Simulation summary

Gd2SiO5 (space group P21/c), (10-1) surface, ending in O over 2 O, from the bulk band edges; r²SCAN; electron affinity (EA): 1.99 eV
Ca-Mg-Bi compound CaMg2Bi2 (space group P-3m1, trigonal), (10-10)-oriented surface, terminated by half a layer of Ca over MgBi, from the bulk band edges; r2SCAN+rVV10; electron affinity (EA): 2.16 eV
BaGeTeO6(0001) surface (space group P-6c2, hexagonal), terminated by half a layer of Ba over 3 O, from the bulk band edges; HSE; electron affinity (EA): 0.10 eV
thallium barium vanadium oxide (TlBaVO4) (space group Pnma, orthorhombic), (100)-oriented surface, terminated by Tl over 3 O (out of VO3), V (out of VO3) and Ba2O2, from the bulk band edges; r²SCAN; electron affinity (EA): 2.68 eV
copper cobalt gallium sulfide (CuCo4GaS8) (space group F-43m, cubic), (110)-oriented surface, terminated by half a layer of S over 2 Co, from the bulk band edges; HSE; electron affinity (EA): 4.48 eV
silver iron molybdenum oxide (AgFe2Mo3O12) (space group P-1, triclinic), (100)-oriented surface, terminated by O over O and Ag, from the bulk band edges; r2SCAN+U; electron affinity (EA): 5.41 eV
AgBiS2 (silver bismuth sulphide) (space group R-3m, rhombohedral), (01-12)-oriented surface, terminated by half a layer of S over AgBi, from the bulk band edges; HSE; electron affinity (EA): 4.47 eV
Li2Cu2TeO6(001) surface (space group C2/m, monoclinic), terminated by half a layer of Li over 2 O, pattern: 1 of 2 that end so, from the bulk band edges; r²SCAN; electron affinity (EA): 2.71 eV
Zn2TiO4 (space group Imma), (001) surface, ending in Zn over 2 O, from the bulk band edges; HSE; electron affinity (EA): 3.63 eV
CdZnSe2 (space group Cm), (30-1) surface, ending in Cd2Zn2Se3 over Se, from the bulk band edges; HSE; electron affinity (EA): 4.39 eV
CrOBr (chromium oxide bromide) (space group Pmmn, orthorhombic), (001)-oriented surface, terminated by Br over Cr, from the bulk band edges; HSE; electron affinity (EA): 4.18 eV
Mg2V2O7 (space group P-1), (010) surface, ending in O over O, O and Mg2V, from the bulk band edges; HSE; electron affinity (EA): 4.40 eV
rubidium selenide (Rb2Se5) (space group P212121, orthorhombic), (001)-oriented surface, terminated by Rb over Se, from the bulk band edges; r2SCAN+rVV10; electron affinity (EA): 2.69 eV
BaAl4S7 (space group Pmn21), (110) surface, ending in Al over S, from the bulk band edges; HSE; electron affinity (EA): 3.15 eV
Zn2SnSiAs4(001) surface (space group I-4, tetragonal), terminated by half a layer of As over ZnSn, from the bulk band edges; r²SCAN; electron affinity (EA): 4.15 eV
forsterite (dimagnesium silicate), (010)-oriented surface, terminated by half a layer of Mg over O, from the bulk band edges; HSE; electron affinity (EA): 1.10 eV
strontium copper arsenide (SrCuAs) (space group P63/mmc, hexagonal), (10-12)-oriented surface, terminated by CuAs over 2 Sr, from the bulk band edges; r²SCAN; electron affinity (EA): 2.80 eV
olivine NaYGeO4(110) surface, terminated by 2 O over GeO2, from the bulk band edges; r²SCAN; electron affinity (EA): 2.41 eV
calcium nickel oxide (Ca6Ni5O15) (space group P21, monoclinic), (010)-oriented surface, terminated by Ca over O, from the bulk band edges; r2SCAN+U; electron affinity (EA): 3.29 eV
magnesium tantalum oxide (Mg3Ta2O8) (space group C2/c, monoclinic), (110)-oriented surface, terminated by 2 O over Mg, from the bulk band edges; HSE; electron affinity (EA): 2.03 eV
Cu3VO4 (copper(I) orthovanadate) (space group I-42m, tetragonal), (001)-oriented surface, terminated by half a layer of Cu over 2 O, from the bulk band edges; r²SCAN; electron affinity (EA): 3.92 eV
NaAuS4O14(010) surface (space group P21/c, monoclinic), terminated by O over O, S and 2 O, from the bulk band edges; r²SCAN; electron affinity (EA): 6.90 eV
cubic strontium zirconium trioxide(210) surface (space group Pm-3m, cubic), terminated by ZrO2 over SrO, from the bulk band edges; r²SCAN; electron affinity (EA): 1.56 eV
Fe2Se3S(001) surface (space group Pm, monoclinic), terminated by S over Fe, from the bulk band edges; HSE; electron affinity (EA): 3.86 eV
magnesium gallium tin arsenide (MgGa2SnAs4) (space group I-42m, tetragonal), (110)-oriented surface, terminated by half a layer of Ga2As2 over MgSnAs2, from the bulk band edges; HSE; electron affinity (EA): 3.90 eV
dysprosium copper tungsten oxide (DyCuW2O8) (space group P-1, triclinic), (100)-oriented surface, terminated by half a layer of CuO2 over O, from the bulk band edges; r²SCAN (remark: 4f levels left out); electron affinity (EA): 4.53 eV
Ba2Zn3As2O2 (space group I4/mmm), (103) surface, ending in ZnO over BaZn, from the bulk band edges; HSE; electron affinity (EA): 2.78 eV
Zr2N2S (space group P-3m1), (10-10) surface, ending in half a plane of S over ZrN, from the bulk band edges; r²SCAN; electron affinity (EA): 4.82 eV
Y3AsO6(010) surface (space group Cmc21, orthorhombic), terminated by As over 2 O, O and 2 Y, from the bulk band edges; r²SCAN; electron affinity (EA): 1.26 eV
nickel niobium oxide (Ni4Nb2O9) (space group Pbcn, orthorhombic), (001)-oriented surface, terminated by half a layer of Ni over O, from the bulk band edges; HSE; electron affinity (EA): 1.43 eV
CdIn4P4Se (space group R3m), (01-120) surface, ending in CdIn4P4Se over CdIn4P4Se, from the bulk band edges; HSE; electron affinity (EA): 4.32 eV
HgZn2Se3 (space group Cc), (33-1) surface, ending in HgZn2Se2 over Se, from the bulk band edges; r2SCAN+rVV10; electron affinity (EA): 4.89 eV